compound; space group; system; theory; εzz (z normal to the (11-20) plane) [%]
Ti2Co2NiSi4; P3m1; +0.75% biaxial strain in the (11-20) plane; PBEsol; -0.736
Ga3Al5As8; P3m1; +2.4% biaxial strain in the (11-20) plane; r2SCAN; -1.204
YCd2; P6/mmm; +1.5% biaxial strain in the (11-20) plane; PBE; -0.817
NbCrCN; P3m1; +1% biaxial strain in the (11-20) plane; PBE; -0.651